[derived from AMSET without the carriers' screening of phonons (r²SCAN's bands fitted to HSE06's, with spin-orbit coupling), and from the phonons' Boltzmann equation (r²SCAN+rVV10)] aluminum bismuth phosphide Al₂BiP (I-42d): peak figure of merit with electrons at 900 K for the lattice scaled from 300 K = 0.413
[Boltzmann equation in the hybrid HSE06, with Ba's mass set to 10] BaTi4O9 (Pmmn), temperature: 300, mass of: Ba, mass: 10.0: share of the lattice thermal conductivity that is tunnelling between modes at 300 K by the Boltzmann equation in HSE06, with one element's mass changed = 28.72 %, share of the heat-carrying phonons' scattering that is by four-phonon collisions at 300 K by the Boltzmann equation in HSE06, with one element's mass changed = 11.6 %, free path beyond which half of the heat is carried at 300 K by the Boltzmann equation in HSE06, with one element's mass changed = 5.3 nm, lattice thermal conductivity along a at 300 K by the Boltzmann equation in HSE06, with one element's mass changed = 4.27 W/(m K), lattice thermal conductivity along b at 300 K by the Boltzmann equation in HSE06, with one element's mass changed = 2.57 W/(m K), lattice thermal conductivity along c at 300 K by the Boltzmann equation in HSE06, with one element's mass changed = 2.50 W/(m K)
[r²SCAN+rVV10] Dy₅Ni₂In₄ intermetallic (Pbam): volume = 22.6 Å³ per atom
[DFT (r2SCAN)] CdSnAsP (I2₁2₁2₁): net magnetic moment = 0.00 μB per atom
[hybrid DFT (HSE06)] BiSb₃Se₆ (P2₁/m): calculated least direct gap = 1.08 eV, calculated band gap with spin-orbit coupling = 0.56 eV
[r²SCAN+rVV10] SrCaMgP2 (Cmc21): volume = 24.6 Å³ per atom
[DFT (r2SCAN)] Sc₃SbSe₂ (C2/c): width of the hyperbolic range of photon energy = 0.00 eV, chroma C* = 4, lightness L* = 61, redness a* = -2, yellowness b* = -4, least plasma energy over polarisations = 3.33 eV
[r²SCAN+U] manganese zirconium oxide MnZrO₃ (R3c), temperature: 300, grain: 20 (remark: without scattering by spins): lattice thermal conductivity in its best direction at 300 K by the Boltzmann equation in r2SCAN+U = 7.62 W/(m K), mean lattice thermal conductivity with one isotope of each element at 300 K by the Boltzmann equation in r2SCAN+U = 7.17 W/(m K), lattice thermal conductivity along a at 300 K by the Boltzmann equation in r2SCAN+U = 6.91 W/(m K), lattice thermal conductivity along b at 300 K by the Boltzmann equation in r2SCAN+U = 6.91 W/(m K), lattice thermal conductivity along c at 300 K by the Boltzmann equation in r2SCAN+U = 7.62 W/(m K)